Q: What does PET-MAD, on structures that it relaxed and DFT didn't give for the (110) surface of B2 PdCu (Pm-3m) (remark: on (110), next to Cu and Pd)?
A: The co-adsorption energy of neighbouring H₂ fragments from a machine-learning interatomic potential at its own optimised geometries is -0.96 eV.